Computed values

Compound  Symmetry  System  Method  Remark  Result
a single Sn adatom at an A step (with a square microfacet) of Ag(111)  -  -  RPBE  the same calculation in r2SCAN+rVV10 missed its lab check on metal adatoms  adatom adsorption energy at the lower step edge, referenced to the isolated atom (negative if bound) -3.011 eV
GaAs(110), with one OH on each top Ga and one H on each top As  -  etch step *Ga + *AsH + HF(g) + NH3(g) → *Ga-F + *AsH-H + NH3(g) (HF splitting its H-F bond over Ga and AsH, with NH3 as the proton's relay), 1.35 nm² cell  rev-vdW-DF2//r²SCAN+rVV10  not checked against measurements; other bonds change too; the surface is metastable, as it has a lower form  Ea,rev (from the adsorbed products) 0.41 eV
Ta₄N₅  I4/m, no. 87  dissolved Mn, rich limits set by the pure elements or spontaneous vacancies, ignoring other compounds  optB86b-vdW on r²SCAN geometries  not checked against measurements  equilibrium Ea for interstitial diffusion from the ground-state site, Ta-rich 5.27 eV; equilibrium Ea for interstitial diffusion from the ground-state site, N-rich 6.44 eV
a-InGaZnO (In:Ga:Zn = 1:4:1)  -  O atom (bonded to 1 In and 2 Ga; 2.98 Å from the defect) at interstitial H (charge -1; as a hydroxyl; nearest metals Ga at 2.3 Å, Ga at 2.5 Å, Ga at 2.5 Å, Ga at 2.9 Å and In at 3.3 Å)  LAK on r²SCAN geometries  such values missed their lab check; a learned potential made the glass; metals trap two of the electrons, and in HSE06 such forms are almost never as stable as charge +1; includes a lasting rearrangement of the glass  ¹⁷O quadrupolar coupling constant C_Q 4.52 MHz
amorphous HfO₂ surface with 6.7 OH groups per nm²  -  band of the O-H stretch of hydrogen-bonded OH bonded to two Hf (one mode per cell) at the reacting site before the step O-HfCl3* + H2O → O-HfCl2(OH)* + HCl (earlier: HfCl4 binds at O-H and loses Cl as HCl), 1.2 nm² cell  rev-vdW-DF2  such values missed their lab check in r2SCAN+rVV10; one small patch, and a learned potential made the glass  harmonic vibrational wavenumber ν̃ 2468 cm⁻¹
Pd2Al3  P-3m1  C at a vacancy of Pd near Pd on Al's site, replacing one 2d Al atom  RPBE  not checked against measurements; a lower pair with a displaced host atom isn't counted  formation energy above that of the most favorable C site, at the Pd-rich extreme where the formation energy of a native defect falls to zero 0.88 eV; formation energy above that of the most favorable C site, at the Al-rich extreme where the formation energy of a native defect falls to zero 2.30 eV; ΔEf relative to the most stable C site (midpoint chemical potentials) 1.57 eV
HfO₂ in the orthorhombic Pbcn structure with 9.38% Al and 9.38% V substitution on the cation sublattice  -  stress-free, one quasi-random Hf26Al3V3O64 cell  r²SCAN+rVV10  -  effective coordination number (ECN) of O 2.7; average bond length of O 2.015 Å
a-InGaZnO (In:Ga:Zn = 4:2:3)  -  In atom (bonded to 5 O; 3.17 Å from the defect) at an O vacancy holding two H (charge 0; as two H on metals; the missing O was bonded to 1 In, 1 Ga and 2 Zn; nearest metals Ga at 1.6 Å, Zn at 1.9 Å, In at 2.5 Å, Zn at 2.7 Å and Zn at 3.4 Å)  r2SCAN  not checked against measurements; a learned potential made the glass; with the core hole its sign may differ  initial-state In 1s binding energy relative to the average for indium in the defect-free film -0.11 eV; In 1s binding energy shift in the initial-state approximation, relative to the same atom without the defect -0.29 eV
bare Mo(110) slab  -  C atom (bonded to N and 3 C; one of 2 alike) of intact adsorbed W(NtBu)2(NMe2)2, coverage 0.65 per nm²  r²SCAN+rVV10  partly dissociated, with a bond stretched by over 18%; at best metastable, as a reacted form is lower  r(C-N) 1.48 Å; shortest C-C bond distance 1.53 Å; longest C–C bond length 1.54 Å; vertical offset Δz from the highest non-H atom of the pre-adsorption surface 3.3 Å
amorphous Ga-Zn-O with Ga:Zn = 1:2  -  Zn atom (bonded to 3 O; to 4 O without the defect; 3.94 Å from the defect) at interstitial H (charge -1; as a hydroxyl; nearest metals Ga at 2.5 Å, Zn at 2.6 Å, Zn at 2.7 Å, Zn at 2.8 Å and Ga at 2.8 Å)  r2SCAN  not checked against measurements; a learned potential made the glass; metals trap two of the electrons, and in HSE06 such forms are almost never as stable as charge +1; without the cell's charged background, about 0.2 eV higher per unit of positive charge; with the core hole its sign may differ  initial-state Zn 1s binding energy relative to the average for zinc in the defect-free film 0.52 eV; Zn 1s binding energy shift in the initial-state approximation, relative to the same atom without the defect 0.17 eV
a-InGaZnO (In:Ga:Zn = 2:3:1)  -  Zn atom (bonded to 4 O; 3.43 Å from the defect) at an O vacancy (charge +2; the missing O was bonded to 1 In and 2 Ga; nearest metals Ga at 2.4 Å, In at 2.5 Å, Ga at 3.4 Å, In at 3.4 Å and Ga at 3.4 Å)  HSE06 on r²SCAN geometries  such values missed their lab check; a learned potential made the glass; includes a lasting rearrangement of the glass  electric quadrupole interaction constant C_Q(⁶⁷Zn) 15.8 MHz
Al(N(CH3)2)2Cl adsorbed on Al/Cu-terminated θ-CuAl2(101)  -  -  optB88-vdW//rev-vdW-DF2  the same calculation in rev-vdW-DF2 missed its lab check  adsorption energy, with more negative values meaning stronger binding -2.55 eV; E_f [Al(s)/CH₄(g)/NH₃(g)/HCl(g)/H₂(g) references] -0.68 eV
an O vacancy with added H near the interface of amorphous Al2O3 on SnO(001)  -  1.1 Å into the amorphous Al2O3 from interface 1  HISS  one site in one model; one charge is only metastable; a nearby site is lower; a lower state of another sort isn't counted; the same calculation in HSE06 missed its lab check  Fermi level position above the SnO VBM where the stable charge state changes between +1 and 0 1.49 eV; Fermi level position above the SnO VBM where the stable charge state changes between +1 and -1 0.99 eV
reaction Ir(CH2CHCHCH2)(Cp)* → Ir(Cp)* + CH2CHCHCH2* on Ir(111) precovered with 1.9 (Cp) per nm²  -  1.61 nm² cell  harmonic transition-state theory on rev-vdW-DF2  this method missed its lab check on clean surfaces' barriers; the layer has a lower arrangement that the search missed; DFT didn't follow the whole path; may be too fast, as any rise to the separated fragments isn't counted  lg(k_fwd/s⁻¹) at 200 °C 0.6; lg(k_fwd/s⁻¹) at 300 °C 2.9; lg(k_fwd/s⁻¹) at 400 °C 4.5; log10(reaction probability per collision from the gas) at 300 °C, site blocking by the layer ignored -7.3
(101) surface of α-cristobalite SiO₂ with 4.9 Q³ silanols/nm²  -  band of the Si-O stretch of OH bonded to Si (mixed with the bend of OH bonded to Si; motion of the slab's own bonds; 8 modes per cell) at the reacting site before the step O-H* + HfCl4 → O-HfCl3* + HCl, 1.6 nm² cell  PBEsol  not checked against measurements; rough, from few k-points  infrared band strength per cell, summed over the two in-plane axes 960 km/mol
SrF2(111)  -  reaction Sr(HCOO)* + F* → Sr vacancy + SrF(HCOO)(g) at a top Sr atom (originally bonded to 7 F), 1.29 nm² cell  rev-vdW-DF2//r²SCAN+rVV10  not checked against measurements  etch product desorption energy 5.65 eV
GeTe  R3m, no. 160  polar rhombohedral structure, in shear on (11-20) along [-1101], other stresses relaxed  PBEsol  -  τ_true(γ = 1.4%) 0.81 GPa; τ_true(γ = 2.4%) 1.34 GPa; τ_true(γ = 3.5%) 1.92 GPa; τ_true(γ = 3.9%) 2.17 GPa; τ_true(γ = 4.4%) 2.33 GPa; τ_true(γ = 5.2%) 2.71 GPa
initially bare Nb(110), after adsorbing 9.8 I per nm²  -  reaction I(g) → I(surface), 0.92 nm² cell  RPBE//r²SCAN+rVV10  r2SCAN+rVV10 missed its lab check; a rebuilt layer, which a real surface needn't reach  mean ΔE_rxn from zero up to this coverage -2.36 eV
amorphous In-Zn-O with In:Zn = 1:1  -  In atom (neighbours O at 2.04, 2.04, 2.10, 2.20 and 2.59 Å; nearest metal Zn at 3.00 Å; 2.74 Å from the defect) at an O vacancy (charge +2; the missing O was bonded to 4 In; nearest metals In at 2.6 Å, In at 2.7 Å, In at 2.7 Å, In at 2.8 Å and Zn at 3.4 Å)  LAK on r²SCAN geometries  such values missed their lab check, which had only other elements; a learned potential made the glass; includes a lasting rearrangement of the glass  indium-115 quadrupolar coupling C_Q 299 MHz; EFG asymmetry parameter η 0.46
interstitial Zn in amorphous Na₂Si₂O₅  -  charge +2, Fermi level at mid-gap, mean over cells' lowest sites  HSE06 on r²SCAN geometries  not checked against measurements; a learned potential made the glass  formation energy with μ_Zn set to the energy of an isolated Zn atom -1.58 eV
TS of the protolysis GeH₄(g) + (CH₃)₃CNH₂(g) → GeH₃NHC(CH₃)₃(g) + H₂(g)  -  singlet path  ωB97X-D3(BJ)  -  forming H–H bond length 1.20 Å; MBO of the forming H–H bond 0.49
a Si dangling bond (backed by one Ge, one O and one Si) near the interface of HfO2/SiO2 on Si0.5Ge0.5(001) strained to Si  -  0.4 Å into the Si0.5Ge0.5 from interface 4, the lower (001) face of Si0.5Ge0.5 against SiO2, total charge +1, reaction: Si-H → bare Si + H in a nearby bond  HSE06 + transition-state theory with a kT/h prefactor  one path at one site in one model; this method missed its lab check  log10(k_rev/s⁻¹) with zero-point energy correction at 125 °C 2.4; log10(k_rev/s⁻¹) with zero-point energy correction at 400 °C 6.9
Ta-terminated (0001) face of θ-TaN  -  ordered monolayer of the carboxylic acid C9H18O2 (R-COOH → RCOO* + ½ H2, R = octyl), 4.48 molecules per nm², 1 per cell  r²SCAN+rVV10 on rev-vdW-DF2 geometries  not checked against measurements; the uncoated surface has a lower, rebuilt form; a carboxylate has bent over, and binds through its carbon too  reaction energy per molecule relative to the uncoated surface and gas-phase molecules (negative = favorable) -3.96 eV
initially bare ZrN(100) after substitution of 9.5 N per nm², each by 3 F  -  0.84 nm² cell  r²SCAN+rVV10  a rebuilt layer, which a real surface needn't reach; its electronic state is in doubt  work function 5.21 eV; change in work function from the unmodified surface 2.92 eV
CoCp2 adsorbed on Si(110), with one H on each top Si atom  -  coverage 0.80 per nm², intact  r²SCAN+rVV10  not checked against measurements  Ead (negative values indicate attraction to the surface) -0.41 eV
zinc-blende ZnS(110) with 1 H₂S per top Zn (⅓ dissociated into SH and H)  -  Si atom (in SiH3; bonded to 3 H, and to S of the surface) of the adsorbed product of the step S-H* + SiH3(NiPr2) → S-SiH3* + HNiPr2, coverage 0.82 per nm²  r²SCAN+rVV10  the surface is metastable, as it has a lower form; the product may have lower forms  length of the shortest silicon–hydrogen bond 1.48 Å; maximum bond distance r_max(Si–H) 1.49 Å; adsorbate–surface Si–S bond length 2.12 Å; vertical offset Δz from the highest non-H atom of the pre-adsorption surface 1.4 Å
short-circuited metal-insulator-metal stack (metal: Pt(111), insulator: wurtzite Al₀.₆₇Sc₀.₃₃N(0001))  -  8 cation planes thick, ordered alloy with zigzag chains of the rarer cation, fcc Pt strained to fit the film, abrupt single-domain model, with Ti in place of the metal of the electrode's first plane at its top interface, at the bottom electrode  LDA on r²SCAN+rVV10 geometries  the same calculation in r2SCAN+rVV10 missed its lab check; an electrode reconstructed; includes any change in the interface's bonding  change in electron Schottky barrier height on polarization reversal (P away from minus toward the electrode) -0.52 eV
c-BN  -  H–Mg complex (Hᵢ–Mg_B), in its lowest form at each charge  r2SCAN  one charge would lose its carrier to a band; not checked against measurements  E(+/0) - E_VBM -0.24 eV; pressure coefficient of ε(+1/0) − EV 0 meV/GPa; pressure coefficient of the energy separation from the (+1/0) level up to the CBM 4 meV/GPa
gas-phase dissociation SnH3(SMe)⁺ → SnH3 + SMe⁺ (rearranged)  -  -  ωB97M-V//ωB97X-D3(BJ)  not checked against measurements  reaction energy for dissociation at 0 K 2.18 eV
a single Nb adatom on graphene  -  unreacted with the surface  PBEsol  the same calculation in r2SCAN+rVV10 missed its lab check; the program warned about an electronic state  single-atom adsorption strength relative to the gas-phase atom (higher = more strongly bound) 1.99 eV
clean InAs(110)  -  reaction H2S → SH* + H* (dissociative adsorption), 1.57 nm² cell  rev-vdW-DF2//r²SCAN+rVV10  r2SCAN+rVV10 missed its lab check on barriers  Ea (relative to the adsorbed state) 0.77 eV; ETS − E(separated reactants) 0.08 eV; Ea,rev (from an intermediate) 0.15 eV
amorphous In-Ga-Zn oxide (In:Ga:Zn = 2:1:3)  -  metal atom (of those within 4 Å) whose 1s level changes most at interstitial H (charge +1)  LAK on r²SCAN geometries  such values missed their lab check, which had only other elements; a learned potential made the glass; some sites include a lasting rearrangement of the glass  average magnitude of C_Q = e²qQ/h for ¹¹⁵In over 12 sites where the species is In 202 MHz; ¹¹⁵In C_Q magnitude (min. of 12 In sites) 33 MHz; highest absolute value of C_Q(¹¹⁵In) across 12 sites occupied by indium 288 MHz; ¹¹⁵In C_Q magnitude std. dev. (1σ, 12 In sites) 75 MHz; average absolute ¹¹⁵In quadrupole coupling constant C_Q for the 6 sites where In is bonded to 5 O 215 MHz; average absolute ¹¹⁵In quadrupole coupling constant C_Q for the 5 sites where In is bonded to 6 O 196 MHz